Computed values

formula; symmetry; case; theory; remark; result
amorphous In-Ga oxide (In:Ga = 1:2); -; Ga atom (bonded to 6 O at 1.88 to 2.32 Å), defect-free, quenched sample 2; r2SCAN with semicore states; "such values missed their lab check; a learned potential made the glass"; quadrupole coupling C_Q of ⁷¹Ga 28.2 MHz
I/Ir(111) with 5.2 I atoms nm⁻² adsorbed on the originally clean surface; -; 0.76 nm^2 surface supercell; r2SCAN+rVV10; from a provisional projection; "mean I-Ir ICOHP (added I bonded to 3 Ir, in an fcc hollow) -1.65 eV; mean I-Ir bond order ICOBI (added I bonded to 3 Ir, in an fcc hollow) 0.29"
3R-MoS2; R3m; chlorine atom occupying a sulfur lattice site, at the 3a Wyckoff position with 3 Mo nearest neighbours, average distance 2.40 Å; r2SCAN+rVV10 with HSE06 band edges; "unreliable, as a larger cell changes the relaxation energy greatly; this method missed its lab check on levels"; mean phonon energy (hole capture at charge 0) 31 meV
clean Ru(0001); -; "band of the rock of CH2 bonded to C and S (mixed with the rock of CH3 bonded to C; one mode per cell) at the reacting site after the step EtSH → SEt* + H* (EtSH dissociates at a bond to H), supercell cross-section 1.0 nm²"; rev-vdW-DF2; "not checked against measurements; the product may have lower forms"; infrared intensity (per cell, field normal to the surface) 0.0 km/mol
single tungsten adatom on the (111) surface of TiN with a full monolayer of fluorine where the next nitrogen layer would be; -; unreacted with the surface; r2SCAN+rVV10; "this method missed its lab check; rests on an intact structure that is metastable against reacting with the surface; an idealized termination"; binding energy against the free atom (positive if bound) 0.23 eV
clean Si(001)-2×1; -; "band of the antisymmetric Si-H stretch of SiH2 bonded to Ge and Si (mixed with the Si-H stretch of SiH2 bonded to Si; one mode per cell) at the reacting site after the step Si2H6(g) → Si2H5* + H* (at the two atoms of one dimer (bare Si and bare Ge)), 2.4 nm² cell"; r2SCAN+rVV10; the product may have lower forms; "harmonic wavenumber 2210 cm-1; anharmonic wavenumber (Morse estimate) 2132 cm-1; harmonic wavenumber with D in place of H 1595 cm-1"
AlN(10-10) passivated with one NH2 group on every outermost Al and one H atom on every outermost N; -; band of the scissor of NH2 bonded to Al and Hf (one mode per cell) at the reacting site after the step N-H* + Hf(NMe2)4 → N-Hf(NMe2)3* + HNMe2, supercell cross-section 0.9 nm²; rev-vdW-DF2; the product may have lower forms; harmonic wavenumber 1540 cm-1
the gas-phase dissociative ionization e⁻ + TaCl(OH) → Ta(OH) + Cl⁺ + 2 e⁻; -; -; CCSD(T)//ωB97X-D3(BJ); "not checked against measurements; a ground state's spin is unsure; spin-contaminated"; thermochemical threshold energy at 0 K 17.95 eV
ScF3(100) at its fivefold site; -; reaction Sc* + 3 F* + 2 HNMe2(g) → Sc vacancy + ScF(NMe2)2(g) + 2 HF(g) at a top Sc atom (originally bonded to 5 F), 1.62 nm^2 surface supercell; r2SCAN+rVV10; "this method missed its lab check on which materials etch; the vacancy's form may be peculiar to r2SCAN+rVV10"; overall reaction energy per atom removed 8.02 eV
bare amorphous Al2O3; -; reaction Al* + TiF4(g) → [1 Ti in Al's place, with 1 F adsorbed]* + AlF3(g) at a top Al atom (originally bonded to 3 O), 1.11 nm² cell; ωB97M-V//r2SCAN+rVV10; "not checked against measurements; one patch of a glass that a learned potential made"; reaction energy of the conversion -0.66 eV
dissociation of adsorbed CHNH2 into adsorbed CNH2 and H on Mo/N-terminated β-Mo2N(001); -; -; RPBE//rev-vdW-DF2; not checked against measurements; reaction energy (each species adsorbed separately) -0.48 eV
Gd–Sc co-doped polar o-phase HfO2 (Pca2_1) with Gd on 6.25% and Sc on 6.25% of cation sites, compensated by vacancies on 3.12% of O sites; -; no applied stress, one quasirandom Hf28Gd2Sc2O62 supercell, lowest-energy route found for polarity inversion of 32 f.u., path unconstrained; DFT-PBEsol; not checked against measurements; switching barrier 34.6 meV per formula unit
W in place of one Mo atom 3.1 Å below the Si-terminated tetragonal MoSi2(112) surface; -; -; RPBE on rescaled rev-vdW-DF2 geometries; the same calculation in rev-vdW-DF2 missed its lab check on pure metals; "substitution energy (W taken from solid W, Mo returned to solid Mo) 0.48 eV; segregation energy (from the like site 5.0 Å deep, negative if this site is favored) 0.01 eV"
Hf0.5Zr0.5O2:Sm (18.8 cat%) in the monoclinic P21/c phase with compensating V_O on 4.69% of sites; -; zero pressure, one Hf13Zr13Sm6O61 SQS; r2SCAN+rVV10; not checked against measurements; "Hill bulk modulus 180 GPa; Hill shear modulus 81 GPa"
amorphous InGaZnO4 of low density (4.75 g/cm³); -; "O atom (bonded to 2 In and 1 Ga; 3.97 Å from the defect) at interstitial H (charge -1; as a hydroxyl; nearest metals Zn at 2.5 Å, In at 2.9 Å, Ga at 3.3 Å, Ga at 3.4 Å and Zn at 3.6 Å)"; DFT (r2SCAN); "not checked against measurements; a learned potential made the glass; it may ionize in a larger cell; metals trap two of the electrons, and in HSE06 such forms are almost never as stable as charge +1; without the cell's charged background, about 0.2 eV higher per unit of positive charge; with the core hole its sign may differ"; "initial-state O 1s binding-energy shift (relative to its element's mean in the defect-free film) -0.23 eV; initial-state O 1s binding-energy shift (relative to the same atom without the defect) -0.04 eV"
amorphous Si3N4 surface with 4.3 NH2 nm⁻² and 4.3 NH nm⁻²; -; "reaction [C4H8O]* + Mo(CO)6 → [C4H8O]Mo(CO)5* + CO at a full inhibitor layer of butanal (bound by butanal → C4H8O*; 0.9 per nm²), simulation cell cross-section 1.16 nm²"; ωB97M-V//r2SCAN+rVV10; "not checked against measurements; a higher saddle may lie on the way; from a constrained structure, not a true saddle; its edge-sharing tetrahedra may be unusually reactive; one patch of a glass that a learned potential made; the slab has a lower form"; "transition-state energy (relative to the separated reactants) 1.96 eV; activation barrier (from the adsorbed state) 2.63 eV"